* the reaction Ru(CH3)(Cp)* → Ru(CH3)* + (Cp)* on Ru(0001): r2SCAN+rVV10//rev-vdW-DF2 (remark: the same calculation in rev-vdW-DF2 missed its lab check; DFT didn't follow the whole path) activation barrier from the adsorbed reactant 0.49 eV
* reaction Mo((CH3)3CN)2(N(CH3)2)2* → Mo((CH3)3CN)(N(CH3)2)2* + (CH3)3CN* on Mo(110) precovered with 9.1 O per nm², 1.75 nm² cell: optB88-vdW//rev-vdW-DF2 (remark: the same calculation in rev-vdW-DF2 missed its lab check on clean surfaces' barriers; the layer rearranges into a higher form than its reference, and a lower one may exist) activation barrier from the adsorbed reactant 0.38 eV